DFT results

With DFT-PBEsol, we obtain for P(Si) (site 1 of 3) in tetragonal GeSi5 (I-4m2) (1 in every 25 substituted) a theoretical gap between filled and empty levels of 0.000 eV.
With DFT-r2SCAN, we obtain for monteponite (CdO) a longitudinal speed of sound in a polycrystal of 5.191 km/s, a transverse speed of sound in a polycrystal of 2.556 km/s and an elastic Debye temperature of 363.1 K. In experiments on it, the Debye temperature is 450 K.